Computed values

Q: What does r²SCAN+rVV10 give for the reaction In-O-H* + ZrCl4 → In-O-ZrCl3* + HCl (next cycle's ligand exchange; following O-H* + InMe3 → O-InMe2* + CH4 and then O-InMe2* + H2O → O-InMe(OH)* + CH4 and then O-InMe(OH)* + H2O → O-In(OH)2* + CH4; the grafted In is bonded to one O and one OH of the surface) on α-cristobalite SiO2(101) with 4.9 single silanols per nm² (1.63 nm² cell) (remark: the starting surface has a lower form)?
A: The saddle-point distance R(H···Cl) of the bond formed in the reaction is 1.30 Å, the saddle-point distance R(Zr···O) of the bond formed in the reaction is 1.96 Å, the TS bond length of the scissile O-H bond is 1.98 Å and the TS bond length of the scissile Zr-Cl bond is 2.92 Å.

Task: estimate the r²SCAN+rVV10 result for the reaction O-H* + SiH2Cl2 → O-SiH2Cl* + HCl (first ligand exchange) on hydroxylated m-ZrO2(-111) with 4.5 bridging OH groups per nm² (surface cell area 1.33 nm²) (remark: the saddle covers only part of the step).
Answer: R(H-Cl) in the transition-state geometry, new bond 2.09 Å, R(Si-O) in the transition-state geometry, new bond 1.69 Å, d(O–H) at the TS (bond cleaved) 0.99 Å, d(Si–Cl) at the TS (bond cleaved) 2.74 Å and lower bound on the TS imaginary frequency 101 cm⁻¹

Q: What does r²SCAN+rVV10 give for the reaction O-InCl2* + H2O → O-InCl(OH)* + HCl (co-reactant's ligand exchange; following O-H* + InCl3 → O-InCl2* + HCl; the grafted In is bonded to one O and two OH of the surface) on hydroxyl-covered β-Ga2O3(010) surface bearing 5.8 terminal and 5.8 bridging OH groups nm⁻² (surface cell area 1.37 nm²)?
A: The R(H-Cl) in the transition-state geometry, new bond is 1.39 Å, the R(In-O) in the transition-state geometry, new bond is 2.25 Å, the d(O–H) at the TS (bond cleaved) is 1.47 Å, the d(Ga–Cl) at the TS (bond cleaved) is 4.04 Å, the d(In–Cl) at the TS (bond cleaved) is 3.07 Å and the lower bound on the TS imaginary frequency is 78 cm⁻¹.